1. Re2C (space group P6_3/mmc), P(C), 1-in-8 replacement: DFT-PBE DOS within ~0.4 eV of E_F 0.284 states/eV per atom
2. Rh6B2Sn5 (space group P-62m), C substituting for B (site 1 of 2), 1 in 4: DFT (LDA) DOS within ~0.4 eV of E_F 0.327 states/eV per atom
3. FeCoNi (space group I4mm), Zn substituting for Fe, 1 in 9: DFT-PBE DOS within ~0.4 eV of E_F 1.059 states/eV per atom, near-E_F spin polarization -61.33 %, total spin magnetic moment of the cell 41.13 μ_B, highest spin moment of any atom 2.605 μ_B
4. Ga3NPAs (space group P3m1), Si(P), 1-in-4 replacement: AM05 DOS within ~0.4 eV of E_F 0.146 states/eV per atom
5. TaNbN (space group P31m), neutral Va(N) (site 1 of 2), cell size N_atoms = 27: DFT-PBEsol DOS within ~0.4 eV of E_F 0.494 states/eV per atom
6. MgCNi3 (space group Pm-3m): DFT-PBEsol (remark: doubtful) DOS within ~0.4 eV of E_F 0.665 states/eV per atom
7. Co2Pd (space group Immm), Ni(Co), doped with 25% nickel: DFT (LDA) DOS within ~0.4 eV of E_F 1.109 states/eV per atom, near-E_F spin polarization -62.27 %, total spin magnetic moment of the cell 6.539 μ_B, highest spin moment of any atom 1.768 μ_B
8. ordered W0.5Mo0.5N (space group P3m1), neutral Va(Mo), cell size N_atoms = 36: DFT-PBEsol DOS within ~0.4 eV of E_F 0.548 states/eV per atom
9. ordered Sn0.375Si0.5Ge0.125 (space group R3): optB86b-vdW DOS within ~0.4 eV of E_F 0.261 states/eV per atom
10. rhenium ditelluride (space group Pa-3): r2SCAN+rVV10 (remark: doubtful) DOS within ~0.4 eV of E_F 0.962 states/eV per atom
11. PbCdTe2 (space group R-3m), I(Te), 1-in-14 replacement: r2SCAN+SOC (remark: doubtful) DOS within ~0.4 eV of E_F 0.153 states/eV per atom
12. TaRu3 (space group Pm-3m): DFT (r2SCAN) DOS within ~0.4 eV of E_F 1.053 states/eV per atom
13. beryllium (space group P6_3/mmc), neutral B(i), cell size N_atoms = 72: DFT-PBEsol DOS within ~0.4 eV of E_F 0.081 states/eV per atom
14. calcium diazenide (space group I4/mmm), neutral Va(Ca), cell size N_atoms = 24: PBE+D4 DOS within ~0.4 eV of E_F 0.453 states/eV per atom
15. TiFe2Ni3O8 (space group C2/m): DFT-PBEsol (remark: doubtful) DOS within ~0.4 eV of E_F 0.599 states/eV per atom, near-E_F spin polarization -81.81 %, highest spin moment of any atom 1.147 μ_B, formation energy referenced to the R-3m phases of Fe3Ni3O8 and Ti3Ni3O8 3.149 meV per atom
16. VTaGeSi3 (space group P4mm): DFT-PBEsol DOS within ~0.4 eV of E_F 0.357 states/eV per atom
17. Si3GeSn2 (space group P3m1), neutral Va(Ge), cell size N_atoms = 24: DFT (r2SCAN) (remark: doubtful) DOS within ~0.4 eV of E_F 0.230 states/eV per atom
18. WMoSi4 (space group Cmme): WC DOS within ~0.4 eV of E_F 0.124 states/eV per atom
19. rutile vanadium dioxide (space group P4_2/mnm): DFT (r2SCAN) DOS within ~0.4 eV of E_F 0.470 states/eV per atom, near-E_F spin polarization 99.61 %, highest spin moment of any atom 1.126 μ_B
20. Sn5Ge (space group P1): DFT (r2SCAN) (remark: doubtful) DOS within ~0.4 eV of E_F 0.083 states/eV per atom
21. ordered TiS0.5Se0.75Te0.75 (space group P3m1), Sb(Ti) (next to 3 S and 3 Se), doped with 6.25% antimony: r2SCAN+rVV10 DOS within ~0.4 eV of E_F 0.477 states/eV per atom
22. TaWMo2S8 (space group P3m1): r2SCAN+D3(BJ) DOS within ~0.4 eV of E_F 0.178 states/eV per atom
23. Ti5Ge3 (space group P6_3/mcm): DFT (LDA) DOS within ~0.4 eV of E_F 0.791 states/eV per atom
24. Si3C2Ge (space group P21), neutral Li interstitial, 24-atom cell: DFT-PBE DOS within ~0.4 eV of E_F 0.183 states/eV per atom